DFT results

orthorhombic AgRu7 (space group Fmm2) | PET-OMat-S (machine-learned potential) | formation energy 0.3 eV per atom
tetragonal NiFe2W (space group P4/mmm) | GGA-PBEsol | formation energy 0.0 eV per atom